trigonal BaBePH in P3m1, No. 156 was studied in PET-MAD-S 1.6 (machine-learned potential) (remark: without LO-TO splitting), where its ω_max(Γ) equals 1548 1/cm.